Simulation summary

- Rb₃PdF₅ [No. 127], Cl on the F site (next to 4 Rb), sublattice concentration 1/20: hybrid DFT (HSE06) calculated maximum gap around the Fermi energy 4.554 eV, calculated gap between the highest occupied and lowest unoccupied levels 4.554 eV
- Cd₄HgSeTe₄ [No. 8]: r²SCAN+D3(BJ)-ATM calculated maximum gap around the Fermi energy 0.413 eV, calculated gap between the highest occupied and lowest unoccupied levels 0.413 eV
- Mg₂Zn₄S₃Se₃ [No. 8]: DFT (PBEsol) calculated maximum gap around the Fermi energy 1.755 eV, calculated gap between the highest occupied and lowest unoccupied levels 1.755 eV
- Zn₂OSe [No. 122], S on the Se site, sublattice concentration 1/8: hybrid DFT (HSE06) calculated maximum gap around the Fermi energy 1.919 eV, calculated gap between the highest occupied and lowest unoccupied levels 1.919 eV
- GeSi₅C₅Sn [No. 143]: DFT (r2SCAN) calculated maximum gap around the Fermi energy 2.131 eV, calculated gap between the highest occupied and lowest unoccupied levels 2.131 eV
- ilmenite-type NiTiO₃: BEEF-vdW (remark: not the ground state) calculated maximum gap around the Fermi energy 1.107 eV, calculated gap between the highest occupied and lowest unoccupied levels 1.107 eV
- MgLa₂GeO₆ [No. 148], Pb on the La site, sublattice concentration 1/6: DFT (PBEsol) calculated maximum gap around the Fermi energy 3.691 eV, calculated gap between the highest occupied and lowest unoccupied levels 0.021 eV
- InGa₂AlSb₄ [No. 5], Sn on the In site, sublattice concentration 1/6: hybrid DFT (HSE06) calculated maximum gap around the Fermi energy 0.624 eV, calculated gap between the highest occupied and lowest unoccupied levels 0.000 eV
- CdZn3Te4 [P1], neutral Zn-on-Cd antisite, 32-atom cell: DFT (PBEsol) calculated maximum gap around the Fermi energy 0.985 eV, calculated gap between the highest occupied and lowest unoccupied levels 0.985 eV
- Li₂LaYTe₄ [No. 10]: DFT (PBEsol) calculated maximum gap around the Fermi energy 0.818 eV, calculated gap between the highest occupied and lowest unoccupied levels 0.818 eV
- SrY₂F₈ [No. 123], neutral native F interstitial, supercell of 33 atoms: hybrid DFT (HSE06) calculated maximum gap around the Fermi energy 7.970 eV, calculated gap between the highest occupied and lowest unoccupied levels 1.122 eV, net μ_spin per cell 1 Bohr magnetons, maximum local spin moment 0.833 Bohr magnetons
- cubic double perovskite Sr₂AlNbO₆: GAM calculated maximum gap around the Fermi energy 2.953 eV, calculated gap between the highest occupied and lowest unoccupied levels 2.953 eV